{"formula": "Nb3CoC", "sg": "Cmcm, orthorhombic", "xc": "r2SCAN + spin-orbit coupling", "orbital contribution to the Co magnetic moment with spins oriented along the a axis [Bohr magnetons]": 0.063, "Co orbital moment for magnetization along the b axis [Bohr magnetons]": 0.064}
{"formula": "C2H4Cl2Pt", "sg": "P-1, triclinic", "xc": "r2SCAN+rVV10", "cohesive energy including spin-orbit coupling [eV/atom]": 3.93}
{"formula": "alpha-MnTe", "sg": "P6_3/mmc, hexagonal", "xc": "r2SCAN shifted to the HSE06 gap", "calculated absorption onset energy minus bandgap [eV]": 0.85, "direct absorption onset at α = 10 μm⁻¹ [eV]": 2.36, "589 nm absorption coefficient due to k-conserving transitions [per μm]": 0.00, "η_max of an ideal 0.5 μm thick solar cell (direct transitions only) [%]": 10.0}
{"formula": "BaAgGa", "sg": "C2/m", "xc": "r2SCAN meta-GGA", "worst-axis ρ_0λ [×10⁻¹⁶ Ω m²]": 56.1}
{"formula": "ordered Au2In0.5Ga0.5Bi", "sg": "P2/m, monoclinic", "xc": "r2SCAN meta-GGA", "imaginary part of the interband dielectric function at 0.5 eV": 85, "imaginary part of the interband dielectric function at 0.75 eV": 60, "imaginary part of the interband dielectric function at 1 eV": 60, "imaginary part of the interband dielectric function at 1.25 eV": 36, "imaginary part of the interband dielectric function at 1.5 eV": 23, "imaginary part of the interband dielectric function at 2 eV": 14}
{"formula": "Cs2MgI2Br2", "sg": "I4/mmm, tetragonal", "xc": "r2SCAN shifted to the HSE06 gap + spin-orbit coupling", "direct absorption onset at α = 1 μm⁻¹ [eV]": 4.13, "calculated absorption onset energy minus bandgap [eV]": 0.30, "direct absorption onset at α = 10 μm⁻¹ [eV]": 5.38, "589 nm absorption coefficient due to k-conserving transitions [per μm]": 0.00, "η_max of an ideal 0.5 μm thick solar cell (direct transitions only) [%]": 0.0}
{"formula": "C16H12BrMnN2O3S", "sg": "P-1", "xc": "r2SCAN+rVV10", "N 2p electron count per atom (filled states)": 3.4, "normalized first moment of the occupied N 2p projected density of states about the VBM [eV]": -5.50, "H 1s electron count per atom (filled states)": 0.7, "normalized first moment of the occupied H 1s projected density of states about the VBM [eV]": -6.25, "Mn 3d electron count per atom (filled states)": 5.9, "normalized first moment of the occupied Mn 3d projected density of states about the VBM [eV]": -1.82}
{"formula": "Ca2RuIrGe2", "sg": "Ibam, orthorhombic", "xc": "r2SCAN meta-GGA", "real dielectric function ε_1(633 nm)": 3.5, "imaginary dielectric function ε_2(633 nm)": 17}
{"formula": "SrFeRhO6", "sg": "P312", "xc": "r2SCAN meta-GGA", "slowest magnon speed [km/s]": 5.5}
{"formula": "SrPuCl6", "sg": "R-3, rhombohedral", "xc": "r2SCAN+rVV10", "volume [Å³ per atom]": 29.8}
{"formula": "Nb6NiPd", "sg": "I4/mmm, tetragonal", "xc": "r2SCAN meta-GGA", "plasma frequency ω_p [eV]": 4.35, "root mean square (RMS) electron velocity on the Fermi surface [×10⁵ m/s]": 3.45, "ρ_0λ product [×10⁻¹⁶ Ω m²]": 10.2, "minimum plasma energy ħω_p [eV]": 3.78, "largest principal value of ω_p [eV]": 4.61, "ρλ along the most favorable axis [×10⁻¹⁶ Ω m²]": 9.06}
{"formula": "PdPt2Cu", "sg": "Imma", "xc": "r2SCAN meta-GGA", "Fermi-level DOS including spin-orbit effects [per eV per atom]": 0.86}
{"formula": "Ba5Gd8Co4O21", "sg": "I4/m, tetragonal", "xc": "r2SCAN+U", "V_zz at the Co nucleus [×10²¹ V/m²]": 8.57, "electric field gradient asymmetry η at the cobalt nucleus": 0.70, "Co quadrupolar coupling magnitude [MHz]": 87.1, "highest ν_NQR(Co) [MHz]": 17.7}
{"formula": "C17H16N2O", "sg": "P1, triclinic", "xc": "r2SCAN+rVV10", "V_zz at the O nucleus [×10²¹ V/m²]": -16.5, "electric field gradient asymmetry η at the oxygen nucleus": 0.90, "O quadrupolar coupling magnitude [MHz]": 10.2, "highest ν_NQR(O) [MHz]": 2.75}
{"formula": "Y5Sc4Mg", "sg": "P2/m, monoclinic", "xc": "r2SCAN meta-GGA", "shear modulus of elasticity [GPa]": 27.3, "Young's modulus E [GPa]": 68.3, "Poisson's ratio ν": 0.25, "ρ_calc [g/cm^3]": 3.71, "bulk modulus (K) [GPa]": 45.6, "universal elastic anisotropy (A_U)": 0.56}
{"formula": "MgIr2In2", "sg": "Immm, orthorhombic", "xc": "r2SCAN meta-GGA", "K_0 [GPa]": 140}
{"formula": "Mg4ZnIn5", "sg": "P-1", "xc": "r2SCAN meta-GGA", "distance between the nearest magnesium and indium atoms [angstrom]": 3.03, "distance between the nearest zinc and indium atoms [angstrom]": 3.09}
{"formula": "C24H24CuN6O8S2", "sg": "P-1", "xc": "r2SCAN+rVV10", "site-resolved magnetic moment (Cu) [Bohr magnetons]": 0.64}
{"formula": "CaHf3N4", "sg": "P6_3/mmc, hexagonal", "xc": "r2SCAN meta-GGA", "absorption cross section per unit volume of a small sphere in water from 400 to 700 nm [μm²/μm³]": 39, "absorption cross section per unit volume of a small sphere in water from 700 to 1350 nm [μm²/μm³]": 7.1}
{"formula": "LaBi3O4Br4", "sg": "Amm2", "xc": "r2SCAN+rVV10 shifted to the HSE06 gap", "refractive index along the a axis at 589 nm": 2.50, "refractive index along the b axis at 589 nm": 2.50, "RI at 589 nm (along c)": 2.32}
{"formula": "KCo2Se3", "sg": "P2_1/m, monoclinic", "xc": "r2SCAN meta-GGA", "effective mass m_n* for electrons 2° away from the c axis [m0]": 5.8, "electron effective mass along b [m0]": 7.5, "electron eff. mass (2° off the (100) normal) [m0]": 28}
{"formula": "CrPS4", "sg": "C2/m, monoclinic", "xc": "r2SCAN+rVV10", "b-axis hole mass m_h,b [m0]": 0.92, "m*_h,a [m0]": 1.5}
{"formula": "LaVO4", "sg": "I4_1/a, tetragonal", "xc": "r2SCAN meta-GGA", "B/G ratio": 2.82, "speed of sound (longitudinal) [km/s]": 6.17, "shear wave velocity [km/s]": 3.03, "average sound velocity [km/s]": 3.40, "Θ_D [K]": 426, "minimum lattice thermal conductivity [W m-1 K-1]": 1.2}
{"formula": "Rh2CrAl", "sg": "Fm-3m, cubic", "xc": "r2SCAN meta-GGA", "plasma frequency ω_p [eV]": 2.22, "root mean square (RMS) electron velocity on the Fermi surface [×10⁵ m/s]": 1.64, "ρ_0λ product [×10⁻¹⁶ Ω m²]": 18.2}